{"compound": "tetragonal ZnIn2SnSb4", "space_group": "I-42m, no. 121", "method": "evGW0", "computed bandgap energy [eV]": 0.57}
{"compound": "orthorhombic CdAsP", "space_group": "Pna21, no. 33", "method": "HSE06+D3", "computed bandgap energy [eV]": 2.00}